Calculated properties

Task: estimate the r2SCAN-D4//ωB97X-D3(BJ) result for the gas-phase dissociative ionization e⁻ + MgEt2 → MgEt⁺ + C2H5 + 2 e⁻ (remark: not checked against measurements).
Answer: thermochemical threshold energy at 0 K 8.56 eV

Q: What does B2GP-PLYP-D3(BJ)//ωB97X-D3(BJ) give for the gas-phase ion-pair formation e⁻ + La(SMe)3 → La(SMe)2⁺ + SMe⁻ + e⁻ (remark: not checked against measurements)?
A: The thermochemical threshold energy at 0 K is 7.41 eV.

Task: estimate the CCSD(T)//ωB97X-D3(BJ) result for the gas-phase dissociative ionization e⁻ + CrCp → Cr + Cp⁺ + 2 e⁻ (remark: not checked against measurements).
Answer: thermochemical threshold energy at 0 K 11.02 eV

Task: estimate the PBE0-D3(BJ)//ωB97X-D3(BJ) result for the gas-phase dissociative electron attachment e⁻ + GeMeI3 → GeMeI2⁻ + I (remark: not checked against measurements).
Answer: thermochemical threshold energy at 0 K -0.36 eV

Q: What does ωB97M-V//ωB97X-D3(BJ) give for the gas-phase dissociative electron attachment e⁻ + AlHMeCl → AlMeCl + H⁻ (remark: not checked against measurements)?
A: The thermochemical threshold energy at 0 K is 2.87 eV.

Q: What does ωB97M-V//ωB97X-D3(BJ) give for the gas-phase ion-pair dissociation e⁻ + ZnBrI → ZnBr⁺ + I⁻ + e⁻ (remark: not checked against measurements)?
A: The thermochemical threshold energy at 0 K is 8.88 eV.

Q: What does B2GP-PLYP-D3(BJ)//ωB97X-D3(BJ) give for the gas-phase dissociative electron attachment e⁻ + Ga(OMe)3 → Ga(OMe)2⁻ + OCH3 (remark: not checked against measurements)?
A: The thermochemical threshold energy at 0 K is 1.62 eV.

Task: estimate the B2GP-PLYP-D3(BJ)//ωB97X-D3(BJ) result for the polar dissociation of an isolated Pt(PF3)2 molecule to Pt(PF3)⁺ and PF3⁻ by electron impact (remark: not checked against measurements).
Answer: thermochemical threshold energy at 0 K 11.17 eV

Q: What does r2SCAN-D4//ωB97X-D3(BJ) give for the gas-phase dissociative ionization e⁻ + Zn(nPr) → Zn + nPr⁺ (rearranged) + 2 e⁻ (remark: not checked against measurements)?
A: The thermochemical threshold energy at 0 K is 7.77 eV.

Q: What does ωB97M-V//ωB97X-D3(BJ) give for the gas-phase dissociative ionization e⁻ + GaCl2(dmae) → GaCl2 + dmae⁺ (rearranged) + 2 e⁻ (dmae: 2-dimethylaminoethoxo) (remark: not checked against measurements)?
A: The thermochemical threshold energy at 0 K is 9.61 eV.

Q: What does PBE0-D3(BJ)//ωB97X-D3(BJ) give for the gas-phase dissociative electron attachment e⁻ + AlF3(PMe3) → AlF2(PMe3) + F⁻ (remark: not checked against measurements)?
A: The thermochemical threshold energy at 0 K is 3.60 eV.

Task: estimate the ωB97M-V//ωB97X-D3(BJ) result for the gas-phase ion-pair formation e⁻ + Co(C2Me2)(CO)(NO) → Co(CO)(NO)⁻ + MeC≡CMe⁺ + e⁻ (C2Me2: 2-butyne) (remark: not checked against measurements; spin-contaminated).
Answer: thermochemical threshold energy at 0 K 9.25 eV